Computed values

ωB97M-V//r2SCAN+rVV10 run on OH-terminated α-cristobalite SiO2(101), 4.9 single SiOH/nm², reaction O-SiHMe2* + O3 → O-SiMe2(OOOH)* (oxidant's insertion; following O-H* + SiH2Me2 → O-SiHMe2* + H2; the grafted Si is bonded to one O of the surface), surface cell area 1.63 nm² (remark: not checked against measurements; one determinant describes ozone poorly) finished: activation barrier (from the adsorbed state) = 0.46 eV, transition-state energy (relative to the separated reactants) = 0.14 eV, reverse barrier = 4.27 eV, overall barrier (largest rise from any state to a later one) = 0.46 eV
hybrid DFT (HSE06) run on baddeleyite (zirconium oxide), substitutional Sr impurity at the Zr site, overall spin moment 0 μB when the defect charge is 0, 1 μB when it is -1, metastable arrangement when it is -1 (remark: one charge is never the lowest (negative U); one vibration describes it poorly; such values missed their lab check) finished: effective phonon energy (charge 0, along the 0/-1 configuration coordinate) = 74 meV, Huang Rhys factor (charge -1, from the geometry of charge 0) = 89, effective phonon energy (charge -1, along the 0/-1 configuration coordinate) = 40 meV
DFT (r2SCAN) run on wurtzite ZnO (P63mc), Te on O's site, net spin 0 μB at charge +4 and 1 μB at charge +3, in a metastable form at charge +3 (remark: the same atoms are lower as another defect; one charge is never the lowest (negative U); an unsure charge correction; one charge would lose its carrier to a band; such values missed their lab check) finished: relaxation energy (charge +3, from the geometry of charge +4) = 1.21 eV
ωB97M-V//ωB97X-D3(BJ) run on the gas-phase dissociative electron attachment e⁻ + Hf(OMe)4(SMe2) → Hf(OMe)3(SMe2)⁻ (as loosely held pieces) + OCH3 (remark: not checked against measurements) finished: thermochemical threshold energy at 0 K = 4.86 eV
DFT (PBEsol) run on P at the Cu Σ11 (332) symmetric tilt GB with [1-10] tilt axis (fcc), Γ = 1/1.20 atoms/nm² (remark: the same calculation in r2SCAN missed its lab check) finished: segregation energy from a substitutional site in bulk Cu (negative if bound) (most stable site) = -0.54 eV
PBEsol at r2SCAN's lattice run on gallium(III) nitride (GaN), Li–Mg complex (Li_Ga–Mg_Ga), charge -1, C1 but nearly Cs symmetry, local vibrational mode: the 3rd highest of 5, mostly of atoms other than the defect's Li, in a phonon gap (remark: its lab check passed, but had no case like this) finished: harmonic wavenumber = 423 cm-1
ωB97M-V/SMD//B3LYP-D4 run on aqueous oxidation of the Ge-Ge bond of GeH3-GeH3 (a cluster model of germanium) by peracetic acid, oxidation by a one-step mechanism, 1 mol dm⁻³ etchant, 3 explicit water molecules added (remark: this method missed its lab check; probably too high, as this functional overestimates saddles with a long O-O bond) finished: electronic energy of the transition state relative to the separated reactants (2 Ge-O bonds form, Ge-Ge breaks, O-O breaks and H transfer) = 109.1 kJ/mol
rev-vdW-DF2 on r2SCAN+rVV10 geometries run on non-crystalline Ta3N5, one He atom, guest in the most stable position of one cell, its centre 2.37 Å from the nearest atom of the empty glass, nearest guest–host pair He–N at 2.45 Å (remark: not checked against measurements; a learned potential made the glass) finished: solution energy (from the free gas, negative if bound) = 0.26 eV
DFT (r2SCAN) run on amorphous Ga-Zn oxide (Ga:Zn = 1:5), O atom (bonded to 1 Ga and 3 Zn; 3.11 Å from the defect) at an O vacancy holding one H (charge +1; as H on metal; the missing O was bonded to 1 Ga and 3 Zn; nearest metals Zn at 1.7 Å, Zn at 2.1 Å, Zn at 2.2 Å, Ga at 3.0 Å and Zn at 3.4 Å) (remark: not checked against measurements; a learned potential made the glass; without the cell's charged background, about 0.2 eV higher per unit of positive charge; with the core hole its sign may differ) finished: initial-state O 1s binding-energy shift (relative to its element's mean in the defect-free film) = 0.39 eV, initial-state O 1s binding-energy shift (relative to the same atom without the defect) = -0.25 eV
PBEsol on r2SCAN geometries run on ScAl (Pm-3m), Cu migration by the vacancy mechanism, on Al's site, paired with a vacancy of Al (remark: not checked against measurements; the whole cell distorts, so it may depend on the cell's size; activation energies built on it missed their lab check) finished: migration barrier (in all three dimensions) = 2.62 eV, top of the highest hop in which the guest moves (above the lowest guest-vacancy pair) = 2.62 eV
rev-vdW-DF2 run on Nb in place of one Cu atom 1.0 Å below the Al-terminated θ-CuAl2(001) surface finished: height of Nb above the clean surface's top atoms = -0.74 Å, displacement of Nb from the lattice site = 0.44 Å, distance from Nb to the nearest Al = 2.67 Å, distance from Nb to the nearest Cu = 2.74 Å, Bader charge of Nb = -0.56 e, largest displacement of a host atom = 1.03 Å
HSE06 ΔSCF on r2SCAN+rVV10 geometries run on clean anatase-TiO2(101) slab, C atom (bonded to 3 H and C) of intact adsorbed EtSH, surface coverage 0.86 nm⁻² (remark: not checked against measurements) finished: core-level C 1s binding-energy shift (relative to C bonded to 3 H and C in gaseous EtSH) = -0.45 eV